Computed values

CaPd3Au (Imma) | HISS | average DOS within approximately ±0.4 eV of the Fermi level 0.296 states/eV per atom